{"formula": "clean Ru(0001)", "case": "surface Ru atom (bonded to H and 9 Ru, and to C of the adsorbate; 0.2 Å above the adsorbate-free surface's top heavy atom) beside the adsorbed product of the step C5H5* → C5H4* + H* (earlier: Cp is adsorbed alone), θ = 0.99 nm⁻²", "xc": "r2SCAN ΔSCF on r2SCAN+rVV10 geometries", "remark": "its lab check passed, but had no case like this; the product may have lower forms", "core-level Ru 3d5/2 binding energy (from the Fermi level, calibrated to one measured line) [eV]": 279.86, "core-level Ru 3d5/2 binding-energy shift (relative to the substrate's own line) [eV]": -0.13, "initial-state part of the Ru 3d5/2 shift (relative to the substrate's own line) [eV]": -0.12, "final-state (screening) part of the Ru 3d5/2 shift (relative to the substrate's own line) [eV]": -0.01}
{"formula": "pristine RuAl(110)", "case": "surface Ru atom (bonded to H, 6 Al and 4 Ru; level with the adsorbate-free surface's top heavy atom; one of 2 alike) beside reacted GeH4 (split into GeH2 (on Ru) and 2 × H (on Ru)), θ = 1.00 nm⁻²", "xc": "r2SCAN ΔSCF on r2SCAN+rVV10 geometries", "remark": "its lab check passed, but had no case like this; its calibration, in a metal, may not carry over; other products may be lower", "core-level Ru 3d5/2 binding energy (from the Fermi level, calibrated to one measured line) [eV]": 278.65}